Compound	Symmetry	System	Functional	Remark	Substitutional energy [eV]
Ir4ScLa2Sb3	C222, no. 21	Ag substitutional on Ir (site 1 of 3), sublattice concentration 1/12	HSE06	-	1.02
LaBaTe2	R3m, no. 160	Ca substitutional on Ba, sublattice concentration 1/7	MACE-MPA-0 (machine-learned potential)	-	0.58
Ta4N5	I4/m, no. 87	Fe substitutional on Ta, sublattice concentration 1/16	MACE-MPA-0 (machine-learned potential)	-	2.13
TiZrMg2N4	P2/m, no. 10	P substitutional on N (next to 3 Mg, 1 Ti and 2 Zr), sublattice concentration 1/16	PET-OMat-S (machine-learned potential)	-	3.26
wurtzite-stannite Cu2MgSiS4	-	Ga substitutional on Mg, sublattice concentration 1/4	OFR2	doubtful: it includes the strain energy of another functional's geometry	2.67
Ag5CaF8	I-4, no. 82	Cl substitutional on F (2-fold site), sublattice concentration 1/16	N12	doubtful: it includes the strain energy of another functional's geometry	1.33
La2Ir4CuP3	P-4m2	As substituting for P (5-fold site), 1 in 9	PET-OMat-S (machine-learned potential)	-	0.63
PtMn	P4/mmm	Ni substituting for Mn, 1 in 16	r2SCAN	-	1.19
La2Pd3AgP4	C222	Au substituting for Pd (4-fold site), 1 in 9	r2SCAN+SOC	doubtful: it includes the strain energy of another functional's geometry	0.75
BaPtSi3	I4mm	Pd substituting for Pt, 1 in 5	PET-OMat-S (machine-learned potential)	-	0.62
Zr3Te2	I4/mmm, no. 139	Br substitutional on Te, sublattice concentration 1/10	r2SCAN	doubtful: it includes the strain energy of another functional's geometry	0.00
CrFrN2	Fd-3m, no. 227	Ta substitutional on Cr, sublattice concentration 1/8	optB88-vdW	doubtful: it includes the strain energy of another functional's geometry	-1.35
AlTlAg2S4	I-4, no. 82	Hg substitutional on Ag (site 1 of 2), sublattice concentration 1/8	HSE06	doubtful: it includes the strain energy of another functional's geometry	0.99
Cs3IrO4	I4/mmm	Rh substituting for Ir, 1 in 4	PBEsol	-	1.09
Zr3GeO8	I-42m	Ti substituting for Zr (8-fold site), 1 in 12	HSE06	-	2.45
Sn3Si5C3Ge5	Pm, no. 6	Bi substitutional on Ge (site 1 of 5), sublattice concentration 1/10	BEEF-vdW	doubtful: it includes the strain energy of another functional's geometry	1.97